Mo5Pt (Cmmm)
functional: GGA-PBEsol
bulk modulus B0: 281 GPa